DFT results

## Pd2 Ta1 Zn1 (space group P4/mmm)
OFR2 results
atomic volume: 15 Å³ per atom

## ordered MoAs0.25P1.75 (space group P3m1)
DFT (r2SCAN) results
atomic volume: 17 Å³ per atom